{"formula": "the gas-phase ligand exchange MoO2(acac)2 + AlCl3 → MoO2(acac)Cl + Al(acac)Cl2", "case": "acac: acetylacetonate", "xc": "ωB97X-D3(BJ)", "transition-state entropy at 298 K and 1 bar (relative to the separated reactants, singlet path) [J/(mol K)]": -184.3, "zero-point contribution to the transition-state enthalpy (relative to the separated reactants, singlet path) [kJ/mol]": 4.3}
{"formula": "Ru", "sg": "P63/mmc, #194", "case": "interstitial C paired with Ta substituting for Ru, 96-site supercell, pair separation 3.60 Å, 2 common host neighbors, C coordinated by 6 Ru", "xc": "r²SCAN", "change in the relaxation volume on pairing [Å³]": 0.0, "largest displacement of a host atom [Å]": 0.12, "Bader charge of Ta [e]": 1.36, "shortest Ta-Ru distance [Å]": 2.66, "displacement of Ta off the lattice site [Å]": 0.02, "Bader charge of C [e]": -0.84}
{"formula": "amorphous SiO2 of low density", "case": "reaction Si-O + H2 → Si-H + H-O of one molecule with one Si-O bond, at one 1.63 Å bond picked for a low transition state, with the attacked Si bonded to 4 O, and the leaving O to 2 Si at an angle of 125° to the bond", "xc": "r²SCAN+rVV10", "remark": "the glass is a bond-switching model", "zero-point correction to the energy of the molecule beside the bond before it reacts (relative to the free gas and the empty glass) [eV]": 0.03, "zero-point correction to the transition-state energy (relative to the free gas and the empty glass) [eV]": 0.12, "zero-point correction to the reaction energy (from the free gas and the empty glass) [eV]": 0.26}
{"formula": "tetragonal (P42/nmc) ZrO2 with Gd on 12.5% of the cation sites and compensating vacancies on 3.12% of the O sites", "case": "clamped to the polar phase's (001) plane at 0% biaxial strain, in its own lowest orientation, one quasi-random Zr28Gd4O62 cell", "xc": "HSE06 on r²SCAN+rVV10 geometries", "remark": "not checked against measurements; the tetragonal cell is distorted, and is tetragonal only on average; 4f levels left out", "theoretical band gap (counting any defect levels) [eV]": 5.48}
{"formula": "solid Nd(ptac)3(bipy)", "case": "molecular solid crystallizing in P-1, primitive cell containing 2 formula units", "xc": "r²SCAN+rVV10//rev-vdW-DF2", "remark": "the same calculation in rev-vdW-DF2 missed its lab check on differences between like compounds", "static sublimation energy (no vibrations) [kJ/mol]": 230.7, "sublimation enthalpy at 298 K (estimated as the static energy minus 2RT) [kJ/mol]": 225.8}
{"formula": "F⁻-induced Si–N bond scission in Si(NH2)2(OH)-NH2 (a cluster representing silicon nitride) in water", "case": "microsolvated by 3 extra waters, 1 mol/L etchant, associative route", "xc": "PBE0-D3(BJ)/SMD//B3LYP-D4", "remark": "this method missed its lab check", "Gibbs energy of the fourth intermediate relative to the separated reactants (adduct, 25 °C) [kJ/mol]": 30.0, "Gibbs energy of the fifth intermediate relative to the separated reactants (adduct, 25 °C) [kJ/mol]": 30.1}
{"formula": "cadmoselite (CdSe)", "case": "Cd-site Re (Re_Cd)", "xc": "DD-RSH-CAM", "zero phonon line (hole capture at charge 0) [eV]": 1.25, "relaxation energy (hole capture at charge 0) [eV]": 0.49, "mean phonon energy (hole capture at charge 0) [meV]": 19, "lower bound on the Huang Rhys factor (hole capture at charge 0)": 26.3, "classical barrier to nonradiative capture (hole capture at charge 0) [eV]": 0.29, "emission peak if radiative (hole capture at charge 0) [eV]": 0.75}
{"formula": "interstitial H near the interface of HfO2/SiO2 on Si0.75Ge0.25(001) strained to Si", "case": "0.3 Å into the amorphous SiO2 from interface 4, the lower (001) face of Si0.75Ge0.25 against SiO2, bonded to 1 O at charge +1, bonded to 1 Si at charge -1", "xc": "HSE06", "remark": "one site in one model; its depth differs with its charge", "net spin moment (charge state -1) [μB]": 0.00, "length of the H atom's shortest bond, to Si (charge state -1) [Å]": 1.461, "intrinsic atomic orbital (IAO) charge of the H atom (charge state -1) [e]": -0.16}
{"formula": "amorphous oxide with a metal composition of In:Ga:Zn = 3:1:2", "case": "Zn atom (bonded to 4 O; 2.81 Å from the defect) at an O vacancy (charge +2; the missing O was bonded to 2 In, 1 Ga and 1 Zn; nearest metals In at 2.0 Å, Ga at 2.1 Å, In at 2.6 Å, Zn at 2.8 Å and Zn at 3.2 Å)", "xc": "r²SCAN", "remark": "such values missed their lab check; a learned potential made the glass; includes a lasting rearrangement of the glass", "quadrupole coupling C_Q of ⁶⁷Zn [MHz]": 37.3, "field-gradient asymmetry η": 0.41}
{"formula": "C-doped InSb (F-43m, 9.0×10²⁰ cm⁻³, 6.25% of Sb sites substituted)", "case": "ordered neutral dopants, r2SCAN+rVV10 lattice parameters of the pristine host, spin-orbit coupling neglected", "xc": "HSE06 on r²SCAN geometries", "remark": "this method missed its lab check", "optical effective mass of the holes [m_e]": 0.412, "unscreened plasma energy [eV]": 1.74}
{"formula": "wurtzite GaN", "sg": "P63mc", "case": "Tc on Ga's site, charge +2, spin 1, about C3v symmetry, nucleus: Ga with 4 N at 1.92 to 2.04 Å, 3.21 Å from the atom with the most spin, mean of 3 alike", "xc": "r²SCAN on HSE06 geometries", "remark": "the isotropic part lacks core polarization; in a test radical the isotropic part was over 25% off the all-electron value", "isotropic ⁶⁹Ga hyperfine coupling a [MHz]": 39.7, "axial ⁶⁹Ga hyperfine coupling b (A∥ = a + 2b) [MHz]": 3.55}
{"formula": "indium zinc oxide (amorphous, 2 In per 1 Zn)", "case": "H atom (neighbours Zn at 1.72 Å (which has 3 O), In at 1.87 Å (3 O); nearest O at 2.65 and 2.77 Å) at an O vacancy with one H 3.3 Å away (charge 0; as H on metal; the missing O was bonded to 1 In and 2 Zn; the metals nearest to the vacant site are In at 2.0 Å, In at 2.0 Å, In at 2.6 Å, In at 2.7 Å and In at 3.8 Å)", "xc": "HSE06 on r²SCAN geometries", "remark": "not checked against measurements; a learned potential made the glass; it may ionize in a larger cell; this form is never the stable one in HSE06", "isotropic ¹H hyperfine coupling [MHz]": 112, "principal ¹H hyperfine value (smallest in size) [MHz]": 110, "principal ¹H hyperfine value (middle in size) [MHz]": 111, "principal ¹H hyperfine value (largest in size) [MHz]": 116}
{"formula": "SiO2 on 4H-SiC(1-100)", "case": "C atom (bonded to 4 Si at 1.89 to 1.99 Å; 3.0 Å from the defect's centre; 1.9 Å into the 4H-SiC from the interface) at a C vacancy (charge 0; 3.7 Å into the 4H-SiC from the interface) in a stack", "xc": "r²SCAN ΔSCF on HSE06 geometries", "remark": "atoms' shifts narrowly missed their lab check; one small model of the interface", "core-level C 1s binding-energy shift (relative to the same atom without the defect) [eV]": 0.18}
{"formula": "a-InGaZnO4 (cooling rate 270 K/ps)", "case": "O atom (bonded to 2 In, 1 Ga and 1 Zn; 2.78 Å from the defect) at an O vacancy with one H 3.5 Å away (charge -1; as H on metal; the missing O was bonded to 1 In and 3 Zn; the metals nearest to the vacant site are In at 1.6 Å, In at 1.8 Å, Zn at 2.0 Å, Zn at 3.6 Å and In at 3.9 Å)", "xc": "r²SCAN", "remark": "not checked against measurements; a learned potential made the glass; metals trap two of the electrons, and in HSE06 such forms are almost never as stable as charge +1; includes a lasting rearrangement of the glass; without the cell's charged background, about 0.2 eV higher per unit of positive charge; with the core hole its sign may differ", "initial-state O 1s binding-energy shift (relative to its element's mean in the defect-free film) [eV]": 0.27, "initial-state O 1s binding-energy shift (relative to the same atom without the defect) [eV]": 0.27}
{"formula": "NaTaO3 (perovskite)", "case": "P-1 film in (110) orientation, strained 0% along both in-plane directions", "xc": "LDA", "remark": "not checked against measurements", "strain energy relative to the stress-free cell [meV per formula unit]": 1.5, "mean in-plane stress (positive if tensile) [GPa]": 0.0}
{"formula": "magnesium zinc selenide (MgZn7Se8)", "sg": "F-43m, #216", "case": "Zn-site Ta (Ta_Zn), chemically ordered alloy, 4b site, 4 Se neighbors, mean bond length 2.47 Å", "xc": "DD-RSH-CAM", "remark": "spin-orbit coupling matters here, and is left out; less sure for a partly filled d or f shell", "transition level above valence band (+3/+2) [eV]": 0.62, "transition level below conduction band (+3/+2) [eV]": 2.58, "transition level above valence band (+2/+1) [eV]": 1.13, "transition level below conduction band (+2/+1) [eV]": 2.07, "transition level above valence band (+1/0) [eV]": 2.91, "transition level below conduction band (+1/0) [eV]": 0.29}
{"formula": "Si(110) covered with hydrogen except at the reacting site", "case": "band of the bend of SiH bonded to three Si (the higher in wavenumber of 2 such; 2 modes per cell) at the reacting site after the step Ge2H6(g) → GeH3* + GeH3* (at two bonded surface atoms (bare Si and bare Ge)), 1.3 nm² surface cell", "xc": "r²SCAN+rVV10", "remark": "the product may have lower forms", "harmonic wavenumber (intensity-weighted mean) [cm-1]": 654, "harmonic wavenumber with D in place of H [cm-1]": 480}
{"formula": "reaction Si3H8* → SiH3SiHSiH3* + H* on Si-terminated CoSi2(111) precovered with 2.7 Me-amd per nm²", "case": "1.49 nm² cell, Me-amd: N,N'-dimethylacetamidinate", "xc": "harmonic transition-state theory on r²SCAN+rVV10//rev-vdW-DF2", "remark": "the same calculation in rev-vdW-DF2 missed its lab check on clean surfaces' barriers; the layer rearranges into a lower form than its reference; the layer has a lower arrangement that the search missed; the surface itself rearranges; the layer rearranges into a higher form than its reference, and a lower one may exist", "log10 of the backward rate constant in s⁻¹ (300 °C, per site at unit coverages)": 0.4}
{"formula": "bare β-Si3N4(10-10)", "case": "C atom (bonded to 3 H and C; C-C 1.53 Å) of intact adsorbed ZnEt2, coverage 0.76 per nm²", "xc": "PBEsol ΔSCF on r²SCAN+rVV10 geometries", "remark": "its lab check passed, but had no case like this; at best metastable, as a reacted form is lower", "core-level C 1s binding energy (from the vacuum level of the adsorbate-free surface, calibrated to one measured line) [eV]": 289.17}
{"formula": "a-In2O3", "case": "O atom (bonded to 3 In at 2.09 to 2.19 Å), defect-free quenched configuration #5", "xc": "HSE06 on r²SCAN geometries", "remark": "such values missed their lab check; a learned potential made the glass", "quadrupole coupling C_Q of ¹⁷O [MHz]": 4.92}
{"formula": "gas-phase formation of GaCl2F and HF from GaClF2 and HCl by protonolysis", "xc": "PW6B95-D3(BJ)//ωB97X-D3(BJ)", "reaction enthalpy at 298 K [kJ/mol]": -31.7}
{"formula": "diamond-cubic Ge", "case": "In-N pair (In_Ge–N_Ge), at the measured lattice, charge 0, C3v symmetry, local vibrational mode: the 2nd highest of 2", "xc": "GGA-PBEsol", "harmonic wavenumber (64-site cell, one k-point) [cm-1]": 407}
{"formula": "short-circuited Au(111)/HfO2(001)/Au(111) capacitor with a polar Pca2_1 film", "case": "tFE = 8 cation layers, Au (fcc) strained to the FE, abrupt interfaces, single domain, P referenced to Fm-3m fluorite", "xc": "TASK on r²SCAN+rVV10 geometries", "remark": "the same calculation in r2SCAN+rVV10 missed its lab check; an electrode reconstructed; includes any change in the interface's bonding", "change in the electron barrier on polarization switching (pointing away from the electrode minus toward it) [eV]": -0.15}
{"formula": "monoclinic ZrO2", "sg": "P21/c, #14", "case": "Ga-Nb pair (Ga_Zr–Nb_Zr), charge -1, spin 1/2, about C1 symmetry, nucleus: Zr with 7 O at 2.06 to 2.27 Å, 3.43 Å from the atom with the most spin", "xc": "PBEsol on HSE06 geometries", "remark": "not checked against measurements", "quadrupole coupling eQVzz/h of ⁹¹Zr [MHz]": -22.5}
{"formula": "monolayer HfSe2 on a polar monolayer of CuBiP2Se6", "case": "√3×√3 on 1×1 cells, rotated by 30°, the polar layer strained to fit, the polar layer's dipole away from HfSe2, which lies on its side without the Cu", "xc": "rev-vdW-DF2", "remark": "not checked against measurements", "electrostatic potential step (vacuum above minus below) [V]": -0.419}
{"formula": "initially clean Mo(110) surface with Cl at a coverage of 1.2 × 10¹⁴ cm⁻²", "case": "recoil ejection of MoCl from the surface, kick along the outward normal to the group MoCl as a whole with ligands that it shared with its neighbours, which has 10 Mo-Mo and 2 Cl-Mo bonds to the surface and whose Mo lies 1.92 Å below the highest atom, 0.84 nm² cell at 0 K", "xc": "r²SCAN molecular dynamics", "remark": "not checked against measurements", "outward kinetic energy left to the MoCl once it has escaped (estimated after a recoil of 9.083 eV) [eV]": 0.10, "outward kinetic energy left to the MoCl once it has escaped (estimated after a recoil of 9.583 eV) [eV]": 0.56, "outward kinetic energy left to the MoCl once it has escaped (estimated after a recoil of 11.82 eV) [eV]": 2.85}
{"formula": "zinc-blende CdTe", "sg": "F-43m", "case": "vacancy of Te next to interstitial H, charge -1, C2v symmetry, atom: the defect's H, with 2 Cd as neighbours", "xc": "r²SCAN", "remark": "the cell may be too small", "single-atom (Einstein) wavenumber (stiffest axis, with all other atoms held) [cm-1]": 1215, "single-atom (Einstein) wavenumber (middle axis, with all other atoms held) [cm-1]": 571, "single-atom (Einstein) wavenumber (softest axis, with all other atoms held) [cm-1]": 481}
{"formula": "gas-phase silylation Rh(Me-amd)(CO)2 + Si2H6 → Rh(SiH3)(CO)2 + SiH3N(C(CH3)(NCH3))(CH3)", "case": "Me-amd: N,N'-dimethylacetamidinate", "xc": "transition-state theory with Eckart tunneling on PBE0-D3(BJ)//ωB97X-D3(BJ)", "remark": "not checked against measurements; another path may be far faster", "log10 of the rate constant in cm³ molecule⁻¹ s⁻¹ (100 °C, high-pressure limit)": -20.7, "log10 of the rate constant in cm³ molecule⁻¹ s⁻¹ (200 °C, high-pressure limit)": -19.5, "log10 of the rate constant in cm³ molecule⁻¹ s⁻¹ (300 °C, high-pressure limit)": -18.7, "log10 of the rate constant in cm³ molecule⁻¹ s⁻¹ (400 °C, high-pressure limit)": -18.1}
{"formula": "bare α-Al2O3(0001)", "case": "C atom (bonded to N and 3 C) of intact adsorbed Ta(NtBu)(NEt2)3, coverage 0.73 per nm²", "xc": "r²SCAN ΔSCF on r²SCAN+rVV10 geometries", "remark": "not checked against measurements; partly dissociated, with a bond stretched by over 18%", "core-level C 1s binding-energy shift (relative to C bonded to N and 3 C in gaseous Ta(NtBu)(NEt2)3) [eV]": 0.68, "initial-state part of the C 1s shift (relative to C bonded to N and 3 C in gaseous Ta(NtBu)(NEt2)3) [eV]": 1.45, "final-state (screening) part of the C 1s shift (relative to C bonded to N and 3 C in gaseous Ta(NtBu)(NEt2)3) [eV]": -0.77}
{"formula": "ZrC", "sg": "Fm-3m", "case": "Pd migration by the vacancy mechanism, on Zr's site, paired with a vacancy of Zr, rich limits set by the pure elements or spontaneous vacancies, ignoring other compounds", "xc": "r²SCAN", "remark": "this method missed its lab check; a lower path may be missing; diffusion in real samples may be far faster", "activation energy of diffusion with equilibrium vacancies (Zr-rich) [eV]": 9.34, "activation energy of diffusion with equilibrium vacancies (C-rich) [eV]": 8.19}
{"formula": "amorphous Ga-Zn oxide (Ga:Zn = 1:5)", "case": "O atom (neighbours Ga at 1.85 Å (which has 4 O), Zn at 1.96 Å (3 O), Zn at 2.00 Å (4 O), Zn at 2.01 Å (4 O); 5.38 Å from the defect) at an O vacancy holding one H (charge 0; as H on metal; the missing O was bonded to 4 Zn; nearest metals Zn at 1.8 Å, Zn at 1.9 Å, Zn at 2.1 Å, Zn at 2.4 Å and Zn at 3.6 Å)", "xc": "HSE06 on r²SCAN geometries", "remark": "a learned potential made the glass; this form is never the stable one in HSE06", "net s spin on the atom (in its PAW sphere) [electrons]": 0.006, "net p spin on the atom (in its PAW sphere) [electrons]": 0.046}
{"formula": "gas-phase dissociative electron attachment e⁻ + ScH(tBu)2 → Sc(tBu)2 + H⁻", "xc": "r²SCAN-D4//ωB97X-D3(BJ)", "remark": "not checked against measurements", "thermochemical threshold energy at 0 K [eV]": 2.44}